{"compound": "Bi2InSbTe6", "space_group": "Cm", "system": "neutral Te on the Bi site (site 1 of 2), 30-atom cell, μ_i = μ_i(pure element)", "method": "PET-OMat-S (machine-learned potential)", "remark": "doubtful: it includes the strain energy of another functional's geometry", "E_form [eV]": 0.74}